First-principles data

crystal & system & method & remark & result \\
\hline
BP (space group F-43m) doped with 6.7×10²⁰ cm⁻³ C occupying 1.56% of the B sublattice & without spin-orbit coupling, periodic arrangement of neutral dopant atoms, undoped bulk r2SCAN cell dimensions & TASK on r2SCAN geometries & not checked against measurements & spectral weight of the band crossing E$_{F}$ after unfolding 62 %; fraction of the band's weight on carbon at the Fermi surface 7.1 %; pre-doping band weight on the replaced atom at E$_{F}$ 0.6 % \\
Be-substituted 3C-SiC (F-43m) at a doping level of 3.0×10²¹ atoms/cm³ (6.25% of Si lattice positions) & neutral dopants in a periodic supercell, lattice constants fixed at the undoped r2SCAN values, -43m site symmetry, without SOC & LAK on r2SCAN geometries & not checked against measurements; another form is close in energy, and other methods may prefer it; the band is ill-defined at some k-points & spectral weight of the band crossing E$_{F}$ after unfolding 64 %; fraction of the band's weight on beryllium at the Fermi surface 4.7 %; pre-doping band weight on the replaced atom at E$_{F}$ 1.9 % \\
CdTe (F-43m) with Sb on 3.12% of the Te sites (4.5×10²⁰ cm⁻³) & periodic array of neutral dopants, at the undoped r2SCAN+rVV10 lattice, no spin-orbit coupling & r²SCAN & not checked against measurements & spectral weight of the band crossing E$_{F}$ after unfolding 67 %; fraction of the band's weight on antimony at the Fermi surface 18 %; pre-doping band weight on the replaced atom at E$_{F}$ 2.6 % \\
diamond (Fd-3m) with Sb on 0.781% of the C sites (1.4×10²¹ cm⁻³) & periodic array of neutral dopants, at the undoped r2SCAN lattice, no spin-orbit coupling & HSE06 on r2SCAN geometries & not checked against measurements & spectral weight of the band crossing E$_{F}$ after unfolding 60 %; fraction of the band's weight on antimony at the Fermi surface 12 %; pre-doping band weight on the replaced atom at E$_{F}$ 0.8 % \\